C at the coincidence interface of Ru(0001) with Ti-terminated TiN(111), most stable site, one solute atom per 1.01 nm², matched at 16:13 surface cells, rotated by 13.9°, TiN strained by 0.3% and 0.3%
functional: r2SCAN meta-GGA
remark: an idealized interface, with no sites tried inside the TiN
shortest C-Ru distance from the solute: 1.92 Å
shortest C-Ti distance from the solute: 2.05 Å
Bader charge of the C solute: -1.31 e
Voronoi volume of the C solute: 8.7 Å³